Calculated properties

- La2ZnIn [P4/mmm], neutral indium-on-zinc antisite, supercell size: 32 atoms, reference: pure elements: r²SCAN+D3(BJ) formation energy -0.53 eV
- MgCoZn12 [C2/m], neutral cobalt-on-zinc antisite (site 2 of 4), supercell size: 28 atoms, reference: pure elements: OFR2 (remark: doubtful: it includes the strain energy of another functional's geometry) formation energy -0.14 eV
- AgIn2Te3I [P1], neutral indium monovacancy (next to 4 Te), supercell size: 28 atoms, reference: pure elements: MACE-MPA-0 (machine-learned potential) formation energy 2.15 eV
- YNi2SiP [I4mm], neutral silicon monovacancy, supercell size: 25 atoms, reference: pure elements: PBEsol formation energy 2.79 eV
- Ti2Pt9Zn [P4/mmm], neutral Ti vacancy, 24-atom cell, from the pure elements: HSE06 (remark: doubtful: it includes the strain energy of another functional's geometry) formation energy 5.15 eV
- Ta4WTe10 [Cm], neutral tellurium monovacancy (site 2 of 10), supercell size: 45 atoms, reference: pure elements: HSE06 (remark: doubtful: it includes the strain energy of another functional's geometry) formation energy 1.32 eV
- rock-salt ScP [Fm-3m], neutral Sc vacancy, 32-atom cell, P-rich: BEEF-vdW (remark: doubtful: it includes the strain energy of another functional's geometry) formation energy 3.08 eV
- Be2CdZn2Se5 [R3m], neutral selenium monovacancy (next to 1 Be and 3 Zn), supercell size: 40 atoms, reference: pure elements: r2SCAN formation energy 4.08 eV
- MgHfNi4 [F-43m], neutral hafnium monovacancy, supercell size: 24 atoms, reference: pure elements: PBEsol formation energy 3.12 eV
- Sr4As2Te [I4_1/amd], neutral arsenic monovacancy, supercell size: 28 atoms, reference: pure elements: SevenNet-0 (machine-learned potential) formation energy 1.99 eV
- Ru3GeSi2 [P4/mmm], neutral ruthenium-on-silicon antisite, supercell size: 24 atoms, reference: pure elements: optB86b-vdW (remark: doubtful: it includes the strain energy of another functional's geometry) formation energy 2.75 eV
- Ag5InF8 [I-4], neutral silver monovacancy (11-fold site), supercell size: 28 atoms, reference: pure elements: LDA (remark: doubtful: it includes the strain energy of another functional's geometry) formation energy 0.50 eV
- ordered Ga0.875Al0.125P [R3m], neutral phosphorus monovacancy (site 1 of 8), supercell size: 48 atoms, reference: pure elements: HSE06 (remark: doubtful: it includes the strain energy of another functional's geometry) formation energy 4.00 eV
- Ru5Pt7 [Cm], neutral ruthenium monovacancy (site 1 of 5), 36-atom supercell, Pt-rich conditions: MACE-MPA-0 (machine-learned potential) formation energy 1.06 eV
- Nb4VC2N3 [P3m1], neutral nitrogen monovacancy (site 3 of 3), supercell size: 40 atoms, reference: pure elements: r2SCAN formation energy 3.59 eV
- Ca3Sb2S4Te2 [C2/m], neutral hydrogen in an interstitial position, supercell size: 33 atoms, reference: pure elements: vdW-DF-cx (remark: doubtful: it includes the strain energy of another functional's geometry) formation energy 1.68 eV
- Ti8CN4 [R-3m], neutral argon in an interstitial position, supercell size: 26 atoms, reference: pure elements: MACE-MPA-0 (machine-learned potential) formation energy -0.31 eV
- Mo3S5Te, neutral molybdenum monovacancy (next to 5 S and 1 Te) in a sheet, supercell size: 27 atoms, reference: pure elements: MS0 (remark: doubtful: it includes the strain energy of another functional's geometry) formation energy 6.35 eV
- WMo8 [I4/mmm], neutral molybdenum monovacancy (next to 6 Mo and 2 W), 27-atom supercell, W-rich conditions: r²SCAN+SOC (remark: doubtful: it includes the strain energy of another functional's geometry) formation energy 3.38 eV
- PbCd3S3Se [Cm], neutral lead monovacancy (next to 2 S and 2 Se), supercell size: 32 atoms, reference: pure elements: LDA (remark: doubtful: it includes the strain energy of another functional's geometry) formation energy 1.98 eV
- La8SbP3Te4 [R-3m], neutral tellurium monovacancy (site 2 of 2), supercell size: 32 atoms, reference: pure elements: r2SCAN formation energy 4.54 eV
- SrZn2P2 [P-3m1], neutral zinc interstitial, supercell size: 30 atoms, reference: pure elements: PET-MAD-S 1.6 (machine-learned potential) formation energy 2.23 eV
- SrGa2O4 [Ama2], neutral O interstitial, 42-atom cell, from the pure elements: PBEsol formation energy 2.03 eV
- HfSn2GeO8 [Cm], neutral oxygen monovacancy (site 7 of 8), supercell size: 36 atoms, reference: pure elements: r²SCAN+rVV10 (remark: doubtful: it includes the strain energy of another functional's geometry) formation energy 4.50 eV
- BaAl4Se7 [Pc], neutral selenium interstitial, supercell size: 24 atoms, reference: pure elements: r2SCAN formation energy 1.47 eV
- Ti6PdBi [Pm-3], neutral bismuth monovacancy, supercell size: 32 atoms, reference: pure elements: PET-MAD-S 1.6 (machine-learned potential) formation energy 3.45 eV
- ordered In0.75Al0.25N [Pmm2], neutral lithium in an interstitial position, supercell size: 32 atoms, reference: pure elements: PBEsol (remark: doubtful) formation energy -0.15 eV
- ordered Sn0.5Si0.125Ge0.375 [Pmm2], neutral tin monovacancy (site 4 of 4), supercell size: 32 atoms, reference: pure elements: HSE06 (remark: doubtful: it includes the strain energy of another functional's geometry) formation energy 1.07 eV
- Ca2Pd4Ga3Sb [P-4m2], neutral palladium monovacancy (site 2 of 3), supercell size: 30 atoms, reference: pure elements: SG4 (remark: doubtful: it includes the strain energy of another functional's geometry) formation energy 1.37 eV
- Sr3LaFe4O12 [Im-3m], neutral nitrogen in an interstitial position, supercell size: 40 atoms, reference: pure elements: HSE06 (remark: doubtful: it includes the strain energy of another functional's geometry) formation energy 4.14 eV
- Nb3WAl2C2 [P3m1], neutral aluminum monovacancy (next to 6 Al and 6 Nb), supercell size: 32 atoms, reference: pure elements: MACE-MPA-0 (machine-learned potential) formation energy 2.49 eV
- YNiGe [Pnma], neutral germanium monovacancy, supercell size: 24 atoms, reference: pure elements: r2SCAN formation energy 2.97 eV